amorphous In-Zn-O with In:Zn = 5:1, O atom (bonded to 3 In and 1 Zn at 1.93 to 2.59 Å), sample 1, generated by quenching, no defect introduced by DFT (r2SCAN) (remark: such values missed their lab check; a learned potential made the glass) => ¹⁷O C_Q 3.51 MHz, ηQ 0.78
monolayer MoS2 with 5.7 × 10¹⁴ cm⁻² of adsorbed oxygen, 1.40 nm² surface cell by r2SCAN+rVV10 (remark: a rebuilt layer, which a real surface needn't reach; from a provisional projection) => pre-modification mean ICOHP of the back bonds to S that survive, at surface Mo that becomes bonded to 1 added O -3.46 eV, ⟨ICOHP⟩ of intact Mo–S backbonds, after modification, surface Mo with 1 added O -3.54 eV
gas-phase reaction Fe(C2Me2)(CO)4 → Fe(C2Me2)(CO)3 + CO, C2Me2: 2-butyne by ωB97M-V//PBE0-D3(BJ) (remark: this method missed its lab check) => ΔH_diss(298 K) of the bond 63.8 kJ mol⁻¹, reaction Gibbs free energy at 298 K and 1 bar 15 kJ mol⁻¹, reaction Gibbs free energy at 500 K and 1 bar -18 kJ mol⁻¹, reaction Gibbs free energy at 700 K and 1 bar -49 kJ mol⁻¹
ZnEt2 adsorbed on aminated monoclinic HfO2(001), with 3.8 bridging NH2 and 3.8 bridging OH per nm², coverage 0.95 per nm², intact by r2SCAN+rVV10 (remark: not checked against measurements; the surface is metastable, as it has a lower form) => adsorption energy, negative when adsorption is favourable -1.14 eV
a-InGaZnO4 (low density, 5.53 g/cc), O atom (bonded to 3 Ga; 2.83 Å from the defect) at an O vacancy (charge 0; the missing O was bonded to 1 In, 1 Ga and 1 Zn; nearest metals Zn at 2.2 Å, In at 2.2 Å, Ga at 2.6 Å, Zn at 3.2 Å and Zn at 3.3 Å) by DFT (r2SCAN) (remark: not checked against measurements; a learned potential made the glass; it may ionize in a larger cell; with the core hole its sign may differ) => O 1s binding energy shift without final-state effects, relative to the O average in the defect-free film 0.31 eV, defect-induced initial-state shift in the O 1s binding energy of the same atom -0.09 eV
AsIn4P3 [P-43m], W_i defect, ordered alloy by DD-RSH-CAM (remark: a lower state may be missing; a charge may not be stable; a further charge may be stable; this method missed its lab check) => upper limit of the stable charge-state range 4 e
MoP [P-6m2], free-standing 0.8 nm thick (0001) film, 5 atomic layers, both faces Mo-terminated, with 5.5 N atoms/nm² adsorbed in an ordered layer on the top face, 300 K, current along [11-20] by RPBE on rescaled r2SCAN geometries (remark: not checked against measurements) => ballistic Landauer conductance per width 4.10 G₀/nm, ballistic electrical conductance divided by cross-section area 0.397 ×10¹⁵ S/m², ballistic G/A as a fraction of the bulk value 0.657, σ/σ_bulk (same constant τ) 0.249
amorphous In-Ga-Zn oxide (In:Ga:Zn = 4:2:3), In atom (bonded to 5 O; 3.81 Å from the defect) at an O vacancy (charge 0; the missing O was bonded to 3 In and 1 Zn; nearest metals In at 1.8 Å, Zn at 1.8 Å, In at 2.5 Å, In at 3.1 Å and Zn at 3.6 Å) by HSE06 on r2SCAN geometries (remark: such values missed their lab check, which had only other elements; a learned potential made the glass) => ¹¹⁵In quadrupolar coupling constant C_Q 285 MHz
hydrogen interstitial defect in amorphous In-Ga-Zn oxide of metal composition In:Ga:Zn = 3:1:1, sample #2, 168 atoms by r2SCAN + transition-state theory (remark: a learned potential made the glass; the activation energy is too high, to judge by measurements) => log10 diffusion coefficient (cm²/s) of the defect with charge +1 at T = 100 °C -18.1, log10 diffusion coefficient (cm²/s) of the defect with charge +1 at T = 200 °C -14.6, log10 diffusion coefficient (cm²/s) of the defect with charge +1 at T = 300 °C -12.3, log10 diffusion coefficient (cm²/s) of the defect with charge +1 at T = 400 °C -10.8
first TS in the Ge-Si bond-breaking reaction of HF2⁻(aq) with the SiGe model cluster GeH2(OH)-SiH3, 3 further explicit waters, etchant at 1 mol/L, direct path with no adduct; at this point: Ge-F forms and Ge-Si breaks by B3LYP-D4/C-PCM => Ge–Si(leaving group) distance 3.340 Å, imaginary frequency (absolute value) 59 cm^-1, forming Ge–F bond distance 1.831 Å, angle θ between the incipient bond and the bond to the leaving group (LG) 163 °
bare Ru(0001), Hf atom (bonded to 4 N, and to Ru of the surface) of intact adsorbed Hf(NMe2)4, coverage 0.99 per nm² by r2SCAN ΔSCF on r2SCAN+rVV10 geometries (remark: its lab check passed, but had no case like this; its calibration, in a metal, may not carry over; less sure for a transition metal in a compound) => Hf 4f7/2 binding energy (referenced to the Fermi level, calibrated to one measured line) 15.11 eV
bare TiN(100), reaction HfI4 → HfI3* + I*, 1.16 nm² cell by r2SCAN+rVV10 => dTS(Hf–I) of the bond cleaved in the reaction 4.32 Å, lower bound on the imaginary frequency of the transition state 33 cm^-1, ZPE contribution to the energy of the transition state measured from the separated reactants 0.02 eV
AlMe2Cl adsorbed on bare Si(100), with buckled dimers (p(2×2)), coverage 0.85 per nm², intact by RPA+rSE@PBEsol//r2SCAN+rVV10 (remark: not checked against measurements; partly dissociated, with a bond stretched by over 18%; counts from the monomer, though the vapour can be largely dimers; at best metastable, as a reacted form is lower in r2SCAN+rVV10) => adsorption energy, negative when adsorption is favourable -1.88 eV
SiBrCl3(ads) on TaSi2(10-12) with Si termination by detailed balance with unit sticking on rev-vdW-DF2 (remark: this method missed its lab check on binding energies) => log10 of the desorption rate constant in s⁻¹ at 200 °C 12.4, log10 of the desorption rate constant in s⁻¹ at 300 °C 13.1, log10 of the desorption rate constant in s⁻¹ at 400 °C 13.5
a-La2Si2O7, reaction Si-O + H2O → Si-OH + H-O of one molecule with one Si-O bond, at one 1.61 Å bond chosen for a low-energy saddle point, where the Si under attack has 4 O neighbours and the leaving O has 1 Si and 2 La, its other bonds lying at 115° and 144° to this one by rev-vdW-DF2 on r2SCAN+rVV10 geometries (remark: barely checked against measurements; a learned potential made the glass; other bonds change too; probably about 0.2 eV too low, to judge by coupled cluster on molecules; the search is unsure in glasses with a metal; the highest of 2 saddles; the attacked bond doesn't fully break) => ETS (vs. free gas + empty glass) 0.14 eV
hydroxylated α-cristobalite SiO2(101) (single silanols, 4.9 OH/nm²), band of the C-H stretch of CH bonded to two C and Hf (5 modes per cell) at the reacting site after the step O-H* + HfCp(NMe2)3 → O-Hf(C5H5)(NMe2)2* + HNMe2, cell area 1.6 nm² by r2SCAN+rVV10 (remark: such values missed their lab check in r2SCAN+rVV10; the product may have lower forms) => intensity-weighted band center in the harmonic approximation 3226 cm^-1, anharmonic wavenumber ν̃_anh (Morse approximation) 3102 cm^-1, harmonic vibrational frequency upon H-to-D isotopic substitution 2396 cm^-1
amorphous Al2O3 layer between (001)-oriented TiN electrodes, model's 5 Al atoms bonded to five O and one N in the amorphous Al2O3 in a stack by PBEsol on r2SCAN geometries (remark: atoms' shifts narrowly missed their lab check; one small model of the interface; the stack has a lower, rebuilt form; the shift's zero is unsure by a few tenths of an eV; the frozen core made Al's shifts 12% off in test molecules) => mean Al 2p binding energy shift in the initial-state approximation, relative to the average binding energy in amorphous Al2O3 at 3–5.5 Å from the metal 0.06 eV, lowest initial-state Al 2p chemical shift referenced to the mean peak position in amorphous Al2O3 between 3 and 5.5 Å from the metal -0.53 eV, max. initial-state Al 2p BE shift vs. the mean BE in a-Al2O3, 3–5.5 Å from the metal 0.59 eV
hexagonal SiC (4H, P6₃mc) with 1.3×10²¹ Bi atoms/cm³ occupying 2.78% of the C positions, periodic array of neutral dopants, site beside 4 Si (hexagonal), at the undoped r2SCAN lattice, site symmetry 3m by DFT (r2SCAN) (remark: the same calculation in HSE06 missed its lab check; another form is close in energy, and other methods may prefer it) => optical effective mass change with SOC relative to the value without SOC (undoped host, rigid bands, equal electron count) 0.0 %
clean molybdenum (110) surface, reaction Si(nBu)(OH)3 → C4H11O3Si* + H* (by O-H scission; Si(nBu)(OH)3 = butyltrihydroxysilane), 1.12 nm² supercell by r2SCAN+rVV10 => Bader charge of the reacting Mo atom at the transition state 0.06 e, Bader charge of the reacting O atom at the transition state -1.46 e, Bader charge of the reacting H atom at the transition state 0.27 e
zircon-type HfO4Si, V_Si defect, M_tot = 1 μ_B at q = -3, M_tot = 0 μ_B at q = -4, metastable state at q = -3 by DFT (r2SCAN) (remark: one charge is never the lowest (negative U); an unsure charge correction; from an extrapolated curve; such barriers missed their lab check, and real ones can be far lower) => ΔEb for hole capture, q = -4 (classical, from potential energy curves along the configuration coordinate) 0.63 eV
beta-Ga2O3, Zn_Ga defect, charge 0, spin 1/2, on the Ga site with 4 O at a mean 1.84 Å, about Cs symmetry, nucleus: O with 1 Zn at 2.02 Å and 2 Ga at 2.04 to 2.05 Å, with the most spin by DD-PBE0 on HSE06 geometries => isotropic part of the ¹⁷O hyperfine tensor -53.4 MHz, uniaxial hyperfine constant b of the oxygen-17 nucleus (A∥ = a + 2b) -130 MHz, ¹⁷O CQ -13.9 MHz, net spin within the atom's Voronoi cell 0.883 electrons
NTa [P-6m2], hydrogen atoms randomly occupying nitrogen lattice sites, 24% of N sites, equivalent to 11.8 per 100 total lattice sites by DFT-PBEsol (remark: many defects may have changed form on relaxing; not fully relaxed) => mass per unit volume 14.9 g/cm³, relative volume difference from the pristine crystal with the same number of sites (uncertain by 0.5 percentage points or more) 0.5 %
anatase TiO2 with 2 Zn for Ti and 2 O vacancies in 8 formula units, lowest arrangement found, stress-free, space group P21 by r2SCAN+rVV10 (remark: not checked against measurements; the anatase cell is probably only metastable; the anatase cell is partly reconstructed) => O weight at the valence band maximum (VBM) 0.78, Zn weight at the valence band maximum (VBM) 0.19, proportion of the conduction band edge derived from titanium states 0.93, proportion of the conduction band edge derived from oxygen states 0.06
gaseous Ti(MeCp)I3, name: triiodo(methylcyclopentadienyl)titanium by ωB97M-V//ωB97X-D3(BJ) => energy of the optimised, rearranged cation relative to the vertically ionised molecule -0.34 eV, E(anion//anion) − E(anion//neutral) -0.46 eV